Simulation summary

Co-Zn compound Co4Zn (I4/m, no. 87), (1 0 1)-oriented surface, 8.9 Å slab; HSE06 (remark: doubtful: the cells may be in different spin or electronic states, so their differences needn't come from the stated change); net magnetization 1.47 Bohr magnetons per atom
zinc telluride ZnTe (Pmmn, no. 59), (0 1 0)-oriented surface, 19.8 Å slab; r2SCAN; IP 5.28 eV [measured: ZnTe (phase not stated): ionisation energy = 5.76 eV (photothreshold)]
Sc-Ru-Ga compound Sc4Ru3Ga (R-3m, no. 166), (10-10)-oriented surface, 6.5 Å slab; rMS-RPBEl; vacuum work function 3.34 eV
yttrium aluminum oxide Y4Al2O9 (P2_1/c, no. 14), neutral Y-site vacancy (site 4 of 4), supercell size: 60 atoms, reference: pure elements; r2SCAN; E_form 15.10 eV
ordered ScOCl0.5Br0.5 (Pmm2, no. 25), 2D sheet, N = 3 layers; N12 (remark: doubtful); IP 7.36 eV
Mg-Y-Au compound MgY2Au (P4/mmm, no. 123); HISS+SOC; calculated energy band gap 0.00 eV
CuCoCl3I (P1); HSE06; highest spin moment of any atom 2.594 Bohr magnetons
Fe-Co-Ni compound Fe3CoNi (P4mm, no. 99); HISS; electronic DOS in a window of about ±0.2 eV centered on the Fermi energy 0.365 states/eV per atom; DOS spin polarization near EF -47.22 %; highest spin moment of any atom 3.172 Bohr magnetons
lithium cobalt tin sulfide Li2CoSnS4 (Pc, no. 7), neutral Sn-on-Li antisite (site 1 of 2), cell size N_atoms = 32; r2SCAN; M_tot per cell 11 Bohr magnetons; highest spin moment of any atom 2.358 Bohr magnetons
SrLaAuSTe2 (Cmcm, no. 63), (0 1 0)-oriented surface, 7.2 Å slab; HSE06; calculated energy band gap 1.60 eV
A-type Gd2O3, (0001)-oriented surface, 11.7 Å slab; PBEsol; EA 2.86 eV [measured: Gd2O3 (Ia-3): electron affinity = 2.5 eV]
In5P3Sb2 (C2), neutral Sb-on-P antisite (site 1 of 2), 30-atom cell, from the pure elements; LDA (remark: doubtful: it includes the strain energy of another functional's geometry); E_form 0.13 eV